r²SCAN-D4//ωB97X-D3(BJ) predicts that the gas-phase ion-pair formation e⁻ + Et2S → CH3CH2SCH2CH2⁺ (rearranged) + H⁻ + e⁻ (parent molecule: diethyl sulfide) (remark: not checked against measurements) has a thermodynamic threshold (T = 0 K) of 9.53 eV.
B2GP-PLYP-D3(BJ)//ωB97X-D3(BJ) predicts that the gas-phase dissociative electron attachment e⁻ + SiCl3(NHtBu) → SiCl3 + NHtBu⁻ (remark: not checked against measurements) has a thermodynamic threshold (T = 0 K) of 3.75 eV.